Calculated properties

Calculations on tetragonal LaZnNb2O7Cl (P4/mmm) with DFT (PBEsol) (remark: doubtful) yield a hole mass (harmonic mean over directions) of 0.969 m_e.
With DFT (r2SCAN), we obtain for trigonal Cs2YScO4 (P-3m1) a hole mass (harmonic mean over directions) of 1.325 m_e, a shear modulus (Hill average) of 47.74 GPa, a Young's modulus (Hill average) of 122.3 GPa, an elastic constant C11 of 199.3 GPa and an elastic constant C12 of 67.45 GPa.
With rev-vdW-DF2, we obtain for Hf2TeSeH2Br2 (Pm) a hole mass (harmonic mean over directions) of 0.685 m_e and a median energy of the optical transitions of 4.686 eV.
With rVV10, we obtain for monoclinic C7H4I2O (P21) a hole mass (harmonic mean over directions) of 0.985 m_e.
With DFT (r2SCAN), we obtain for monoclinic Ca3V2O8 (C2/m) (uniaxial [010] strain of -2.25%) (remark: doubtful) a hole mass (harmonic mean over directions) of 2.632 m_e.
Calculations on monoclinic C8H2Cl4O4 (C2/m) (at 3 gigapascals) with r2SCAN+rVV10 (remark: doubtful) yield a hole mass (harmonic mean over directions) of 3.597 m_e.
Calculations on monoclinic benzene (C6H6) (P21/c) ((001)-plane biaxial strain: +3%) with r2SCAN+D3(BJ) (remark: doubtful) yield a hole mass (harmonic mean over directions) of 2.618 m_e.
With GAM, we obtain for monoclinic RbIn2GaI4 (P2/m) (remark: doubtful) a hole mass (harmonic mean over directions) of 0.451 m_e.